Formula  Space group  System  Method  Remark  Result
corundum (Al<sub>2</sub>O<sub>3</sub>)  -  H<sub>i</sub>-N<sub>O</sub> associate, charge +1, spin 1/2, about C1 symmetry, nucleus: O with 4 Al at 1.87 to 1.99 Å, 2.55 Å from the atom with the most spin  r²SCAN on HSE06 geometries  -  electric quadrupole interaction constant eQV_zz/h of O-17 2.61 MHz; net spin within the atom's Voronoi cell 0.086 electrons
monoclinic ZrO2  P21/c  C on O's site, charge +3, spin 1/2, on the O site with 3 Zr at a mean 2.09 Å, about C1 symmetry, nucleus: O with 4 Zr at 2.11 to 2.32 Å, 4.22 Å from the atom with the most spin  r²SCAN on HSE06 geometries  -  electric quadrupole interaction constant eQV_zz/h of O-17 0.72 MHz; net spin within the atom's Voronoi cell 0.015 electrons
wurtzite ZnO  -  Au<sub>Zn</sub> center, charge 0, spin 1/2, about Cs symmetry, nucleus: O with 3 Zn at 1.97 to 1.98 Å and 1 Au at 2.25 Å, 2.25 Å from the atom with the most spin  r²SCAN on HSE06 geometries  -  electric quadrupole interaction constant eQV_zz/h of O-17 -3.83 MHz; net spin within the atom's Voronoi cell 0.215 electrons
rutile (TiO<sub>2</sub>)  -  Fe<sub>Ti</sub> center, charge +2, spin 2, about Cs symmetry, nucleus: O with 1 Fe at 1.90 Å and 2 Ti at 1.95 to 2.00 Å, 1.9 Å from the atom with the most spin, mean of 2 alike  r²SCAN on HSE06 geometries  -  electric quadrupole interaction constant eQV_zz/h of O-17 -4.02 MHz; net spin within the atom's Voronoi cell 0.077 electrons
sinoite (Si<sub>2</sub>N<sub>2</sub>O)  -  V<sub>N</sub> center, charge 0, spin 1/2, about C1 symmetry, nucleus: O with 2 Si at 1.63 to 1.64 Å, 3.88 Å from the atom with the most spin  r²SCAN on HSE06 geometries  a lower, rearranged state exists; the state is in doubt  electric quadrupole interaction constant eQV_zz/h of O-17 -5.35 MHz; net spin within the atom's Voronoi cell 0.015 electrons
HfSiO<sub>4</sub>  I4<sub>1</sub>/amd  H<sub>i</sub>-V<sub>Hf</sub> associate, charge 0, spin 1/2, about C1 symmetry, nucleus: O with 1 Si at 1.61 Å and 2 Hf at 2.13 to 2.27 Å, 2.73 Å from the atom with the most spin  PBEsol on HSE06 geometries  this charge is never the stable one; the sign means little, as η is near 1  electric quadrupole interaction constant eQV_zz/h of O-17 -2.15 MHz
bixbyite In2O3  Ia-3  vacancy of In, charge +2, spin 3/2, on the In site with 6 O at a mean 2.19 Å, about C2 symmetry, nucleus: O with 1 O at 1.31 Å and 1 In at 2.47 Å, 3.51 Å from the atom with the most spin, mean of 2 alike  r²SCAN on HSE06 geometries  a lower, rearranged state exists; the state is in doubt; the ground state is unsure; the sign means little, as η is near 1  electric quadrupole interaction constant eQV_zz/h of O-17 -14.1 MHz
HfO<sub>2</sub>  Pca2<sub>1</sub>  V<sub>Hf</sub> center, charge -1, spin 1/2, about C1 symmetry, nucleus: O with 4 Hf at 2.14 to 2.29 Å, 2.48 Å from the atom with the most spin  r²SCAN on HSE06 geometries  the state is in doubt; the electron may be partly the host's own  electric quadrupole interaction constant eQV_zz/h of O-17 -1.21 MHz; net spin within the atom's Voronoi cell 0.028 electrons
diamond-cubic Ge  Fd-3m  O<sub>i</sub>-V<sub>Ge</sub> associate, at the measured lattice, charge -1, spin 1/2, about Cs symmetry, nucleus: O with 2 Ge at 1.84 Å, part of the defect, 2.89 Å from the atom with the most spin  HSE06  probably depends on the cell's size; sensitive to the k-mesh  electric quadrupole interaction constant eQV_zz/h of O-17 -9.23 MHz; η<sub>Q</sub> 0.22; net spin within the atom's Voronoi cell 0.032 electrons; atomic s spin population ρ<sub>s</sub> (PAW sphere) 0.001 electrons; p-orbital spin population in the atom's PAW sphere 0.018 electrons
hexagonal La<sub>2</sub>O<sub>3</sub>  -  C<sub>O</sub> center, charge -1, spin 1/2, on the O site with 6 La at a mean 2.73 Å, about D3d symmetry, nucleus: O with 4 La at 2.35 to 2.48 Å, 4.6 Å from the atom with the most spin, mean of 6 alike  r²SCAN on HSE06 geometries  -  electric quadrupole interaction constant eQV_zz/h of O-17 -0.52 MHz; net spin within the atom's Voronoi cell -0.001 electrons
alpha-quartz SiO2  P3221  Tc on Si's site, charge +2, spin 1/2, about C2 symmetry, nucleus: O with 1 Si at 1.74 Å and 1 Tc at 1.74 Å, 1.74 Å from the atom with the most spin, mean of 2 alike  r²SCAN on HSE06 geometries  -  electric quadrupole interaction constant eQV_zz/h of O-17 -4.47 MHz; net spin within the atom's Voronoi cell 0.099 electrons
rutile GeO<sub>2</sub>  -  V<sub>Ge</sub>-F<sub>O</sub> associate, charge -2, spin 1/2, about Cs symmetry, nucleus: O with 2 Ge at 1.77 to 1.78 Å, 2.79 Å from the atom with the most spin, mean of 2 alike  r²SCAN on HSE06 geometries  the sign means little, as η is near 1  electric quadrupole interaction constant eQV_zz/h of O-17 -6.50 MHz
InGaZnO<sub>4</sub>  P2/m  N<sub>O</sub> center, Ga and Zn ordered in rows, charge 0, spin 1/2, on the O site with 2 Ga and 2 Zn at a mean 2.03 Å, about Cs symmetry, nucleus: O with 1 Ga at 1.95 Å and 3 In at 2.20 to 2.22 Å, 2.83 Å from the atom with the most spin, mean of 2 alike  r²SCAN on HSE06 geometries  -  electric quadrupole interaction constant eQV_zz/h of O-17 -1.32 MHz; net spin within the atom's Voronoi cell 0.024 electrons
ordered Hf<sub>0.5</sub>Zr<sub>0.5</sub>O<sub>2</sub>  Pc  Ti<sub>Hf</sub> center, polar orthorhombic phase, Hf and Zr in alternate (001) planes, charge +1, spin 1/2, about C1 symmetry, nucleus: O with 1 Ti at 1.89 Å, 1 Zr at 2.25 Å and 1 Hf at 2.52 Å, 2.29 Å from the atom with the most spin  r²SCAN on HSE06 geometries  a lower, rearranged state exists  electric quadrupole interaction constant eQV_zz/h of O-17 -5.33 MHz; net spin within the atom's Voronoi cell 0.363 electrons
periclase (MgO)  -  O<sub>i</sub> center, charge +1, spin 1/2, about C2h symmetry, nucleus: O with 6 Mg at 2.10 to 2.13 Å, 2.58 Å from the atom with the most spin, mean of 4 alike  r²SCAN on HSE06 geometries  -  electric quadrupole interaction constant eQV_zz/h of O-17 -0.36 MHz; net spin within the atom's Voronoi cell 0.044 electrons
4H-SiC  -  O<sub>i</sub>-F<sub>i</sub> associate, 4H polytype, charge 0, spin 1/2, about Cs symmetry, nucleus: O with 1 C at 1.40 Å and 2 Si at 1.75 to 1.76 Å, part of the defect, 1.4 Å from the atom with the most spin  r²SCAN on HSE06 geometries  this charge is never the stable one  electric quadrupole interaction constant eQV_zz/h of O-17 8.38 MHz; net spin within the atom's Voronoi cell 0.059 electrons